Computed values

NiIrGe2 (P21/m); r²SCAN; volume 14.6 Å³/atom
RbRhTeO₆ (P312); r²SCAN; volume 16.6 Å³/atom